anti-ThCr2Si2-type Er2BiO2(1 0 3) surface in I4/mmm, No. 139 | r2SCAN meta-GGA | surface energy: 0.90 J/m²
trigonal BaGeTeO6(10-11) surface in P312, No. 149 | r2SCAN meta-GGA (remark: may be polar) | surface energy: 0.90 J/m²
kesterite Ag2ZnSnS4(2 1 3) surface | r2SCAN meta-GGA (remark: may be polar) | surface energy: 0.54 J/m²
rhombohedral ScAlO3(10-14) surface in R3c, No. 161 | r2SCAN meta-GGA | surface energy: 1.80 J/m²
cubic La3ZrO(1 1 1) surface in Pm-3m, No. 221 | DFT (PBEsol) | surface energy: 1.12 J/m²
Al2Se5 in C2/m, (20-1) surface | r2SCAN+rVV10 | surface energy: 0.14 J/m²
monoclinic La3Si2O(1 0 1) surface in C2/c, No. 15 | r2SCAN meta-GGA | surface energy: 0.82 J/m²
cubic AcGaO3(2 1 1) surface in Pm-3m, No. 221 | r2SCAN meta-GGA | surface energy: 1.39 J/m²
rhombohedral La3O3Se(10-11) surface in R-3, No. 148 | r2SCAN meta-GGA | surface energy: 0.82 J/m²
monoclinic Ag2ZnGeTeS3(0 1 0) surface in Cm, No. 8 | r2SCAN meta-GGA | surface energy: 0.38 J/m²
tetragonal TiW7(1 0 1) surface in P4/mmm, No. 123 | r2SCAN meta-GGA | surface energy: 3.74 J/m²
orthorhombic Tb3Ag3Ga8(0 1 1) surface in Immm, No. 71 | r2SCAN meta-GGA | surface energy: 1.10 J/m²
HfMoC2 in P63/mmc, (20-23) surface | r2SCAN meta-GGA | surface energy: 2.82 J/m²
orthorhombic Fe2C(1 1 0) surface in Pnnm, No. 58 | r2SCAN+rVV10 | surface energy: 2.35 J/m²
monoclinic Fe2Al9(1 1 -1) surface in P21/c, No. 14 | r2SCAN meta-GGA | surface energy: 1.36 J/m²
CsCl-type MgO(1 0 0) surface | r2SCAN meta-GGA | surface energy: 0.65 J/m² [observed: MgO (NaCl structure, Fm-3m): surface energy 1.2 J/m² ((100) face, cleavage)]
NaTa3N5 in Cmcm, (001) surface | r2SCAN meta-GGA | surface energy: 1.30 J/m²
monoclinic Ti2TaC(1 0 0) surface in C2/m, No. 12 | r2SCAN meta-GGA | surface energy: 2.27 J/m²
hexagonal SrPdAu4(10-10) surface in P-6m2, No. 187 | r2SCAN meta-GGA | surface energy: 0.98 J/m²
trigonal LuSnSbO6(10-11) surface in P312, No. 149 | r2SCAN meta-GGA | surface energy: 1.25 J/m²
orthorhombic CdSiAsP(0 1 3) surface in I212121, No. 24 | r2SCAN meta-GGA | surface energy: 0.76 J/m²
monoclinic Ba2Cu2O3(1 1 0) surface in C2/m, No. 12 | r2SCAN meta-GGA | surface energy: 0.54 J/m²
orthorhombic PtSi in Pnma, (111) surface | r2SCAN meta-GGA | surface energy: 1.36 J/m²
tetragonal Cs3Ta(O2)4(1 1 0) surface in I-42m, No. 121 | r2SCAN meta-GGA (remark: may be polar) | surface energy: 0.43 J/m²
BaPd3Au2 in P6/mmm, (20-21) surface | r2SCAN meta-GGA | surface energy: 1.11 J/m²
hexagonal ordered Na0.5Li1.5SrCd6(10-10) surface in P-6m2, No. 187 | r2SCAN meta-GGA | surface energy: 0.58 J/m²
Mg2BN2Br in C2/c, (001) surface | r2SCAN meta-GGA | surface energy: 0.58 J/m²
monoclinic Cd2ZnS3(1 0 1) surface in Cc, No. 9 | r2SCAN+rVV10 | surface energy: 0.61 J/m²
orthorhombic K2SiAs2(1 0 0) surface in Ibam, No. 72 | r2SCAN meta-GGA | surface energy: 0.29 J/m²
CsCl-type LaAg(2 2 1) surface | r2SCAN meta-GGA | surface energy: 0.91 J/m²
MgHg2Cd2Te5 in I-4m2, (101) surface | r2SCAN+rVV10 | surface energy: 0.39 J/m²
tetragonal Ti4AgIn(1 0 2) surface in P4/mmm, No. 123 | r2SCAN meta-GGA | surface energy: 1.80 J/m²